Calculated properties

PET-OMAD-S (machine-learned potential) run on rhombohedral NaZnSeH (R-3m, rhombohedral) finished: bulk modulus B = 34 GPa
PBEsol+SOC run on rhombohedral MnBO3 (R-3c, rhombohedral) finished: theoretical E_gap = 0.00 eV
PBEsol run on Ag2AlFeCl6I2 (P1), spins ferromagnetic finished: maximum site-projected spin moment = 3.572 Bohr magnetons
PBEsol run on Rb2LaBiS4 (P2/m) finished: theoretical E_gap = 1.93 eV
PBEsol run on rhombohedral Cd4SSe2Te (R3m, rhombohedral) finished: formation energy from the elements = -0.51 eV/atom
r2SCAN run on Pb5S2SeTe2 (I4mm), at 1.5 GPa finished: volume per atom = 30.1 Å^3/atom
r2SCAN run on AgPdAu2In (P3m1), on the lattice of CoPdAu2In finished: density of states N(E) averaged over approximately EF ± 0.4 eV = 0.311 states/eV per atom
HSE06 run on monoclinic FeSeO (P21/c, monoclinic), (100) biaxial strain, ε = -1.2% finished: lattice parameter a = 5.356 Å, b = 5.174 Å, unit cell dimension c = 5.286 Å, ρ = 7.027 g/cm3, average nearest-neighbour interatomic distance = 1.907 Å, smallest first-neighbour distance of selenium = 1.843 Å
PBEsol+DMFT run on Lu4Co2Sn5 (C2/m) finished: theoretical E_gap = 0.00 eV
LDA run on tetragonal Fe7Co intermetallic (I4/mmm, tetragonal) finished: magnetization M = 2.07 Bohr magnetons per atom
vdW-DF3-opt2 run on MgCd2HgS4 (I-42m), +0.8% uniaxial strain along [100] finished: volume per atom = 24.8 Å^3/atom
PBEsol run on orthorhombic Fe2Mn3Pt2Ni intermetallic (Pmm2, orthorhombic) finished: volume per atom = 12.3 Å^3/atom
r2SCAN run on tetragonal Fe6GaTl intermetallic (P4/mmm, tetragonal) finished: magnetization M = 1.90 Bohr magnetons per atom
v2-sregTM run on orthorhombic Ba4TiRuO8 (barium titanium ruthenium oxide) (Cmmm, orthorhombic), -1.5% axial strain in the [010] direction finished: maximum site-projected spin moment = 1.342 Bohr magnetons
PBEsol run on tetragonal Ti5RuFe4 intermetallic (P4/mmm, tetragonal), +0.8% axial strain in the [110] direction finished: volume per atom = 12.8 Å^3/atom
PBEsol run on rhombohedral K2FeRuO6 (potassium iron ruthenium oxide) (R3m, rhombohedral), -1.5% axial strain in the [0001] direction finished: density of states N(E) averaged over approximately EF ± 0.2 eV = 0.350 states/eV per atom, spin polarization near the Fermi level = -24.33 %, maximum site-projected spin moment = 1.150 Bohr magnetons, strain energy = 0.867 meV/atom, stress along the uniaxial loading direction (positive for tension) = -1.017 GPa
HSE06 run on tetragonal Ta4Ir intermetallic (I4/m, tetragonal) finished: formation energy from the elements = -0.38 eV/atom
HSE06 run on orthorhombic lithium cyanide (LiCN) (Pnma, orthorhombic) finished: theoretical direct gap Eg,dir = 7.388 eV
GAM run on tetragonal HfCuSiP (P4/nmm, tetragonal) finished: elastic stiffness coefficient c33 = 238.3 GPa, elastic stiffness coefficient c44 = 153.8 GPa, VRH Poisson's ratio = 0.185, polycrystalline longitudinal sound velocity = 6.095 km/s, polycrystalline transverse sound velocity = 3.789 km/s, Debye temperature ΘD from the average sound velocity = 518.2 K
PET-OMAD-S (machine-learned potential) run on Ga5AlN2As4 (Cm) finished: Debye temperature ΘD from the average sound velocity = 371.0 K
HSE06 run on Al5N3PAs (C2221) finished: volume per atom = 14.0 Å^3/atom
PBEsol run on hexagonal YAuO2 (yttrium gold oxide) (P63/mmc, hexagonal), -1.5% axial strain in the [11-20] direction finished: unit cell dimension c = 12.01 Å, ρ = 8.225 g/cm3, average nearest-neighbour interatomic distance = 2.069 Å, smallest first-neighbour distance of yttrium = 2.255 Å, longest Y–neighbour distance in the first coordination sphere = 2.268 Å, ⟨ε⊥⟩ = 0.377 %
PBEsol run on Mg4Zn3CdSe8 (C2), +4.5% uniaxial strain along [001] finished: theoretical E_gap = 1.59 eV
r2SCAN+D3(BJ) run on AuH4WNTe4 (I-4) finished: theoretical E_gap = 0.61 eV